Within the study of a defect (r2SCAN+rVV10, against HSE06's band edges, with one trapped carrier's self-interaction removed), N on O's site in SnGeO3 in R-3 is found to have an E_form (mid-gap Fermi level, growth conditions favoring the defect) of 1.45 eV. Within the study of a defect (r2SCAN, against HSE06's band edges, with one trapped carrier's self-interaction removed), Mg substituting for In (Mg_In) in AlIn3S6 in I41/amd, tetragonal is found to have an E_form (mid-gap Fermi level, growth conditions favoring the defect) of 0.53 eV.